Formula & Case & Theory & Remark & Result \\
\hline
TiN(111), with a full layer of O in the places of the next N & surface Ti atom (bonded to 3 O and 3 N; 0.9 Å below the surface's top heavy atom; one of 12 alike) & r2SCAN ΔSCF on r2SCAN+rVV10 geometries & its lab check passed, but had no case like this; an idealized termination & core-level Ti 2p3/2 binding-energy shift (relative to the substrate's own line) 0.66 eV; initial-state part of the Ti 2p3/2 shift (relative to the substrate's own line) 0.79 eV; final-state (screening) part of the Ti 2p3/2 shift (relative to the substrate's own line) -0.13 eV \\
pristine C54 TiSi$_2$(001) & surface Ti atom (bonded to 8 Si, and to C of the adsorbate; level with the adsorbate-free surface's top heavy atom; one of 2 alike) beside intact adsorbed C2H4, coverage 0.64 per nm² & r2SCAN ΔSCF on r2SCAN+rVV10 geometries & its lab check passed, but had no case like this; the thin slab distorts; the surface is metastable, as it has a lower form & core-level Ti 2p3/2 binding-energy shift (relative to the substrate's own line) 0.39 eV; initial-state part of the Ti 2p3/2 shift (relative to the substrate's own line) 0.73 eV; final-state (screening) part of the Ti 2p3/2 shift (relative to the substrate's own line) -0.34 eV \\
bare TiO$_2$ anatase (101) surface & surface Ti atom (bonded to 5 O, and to N of the adsorbate; 0.5 Å below the adsorbate-free surface's top heavy atom) beside the adsorbed product of the step Hf(NMe2)4 → Hf(NMe2)3* + NMe2*, coverage 0.86 per nm² & HSE06 ΔSCF on r2SCAN+rVV10 geometries & its lab check passed, but had no case like this; the product may have lower forms; less sure, as electrons probably drifted into a level that the hole pulls down; less sure for a transition metal in a compound & core-level Ti 2p3/2 binding-energy shift (relative to the substrate's own line) -0.83 eV \\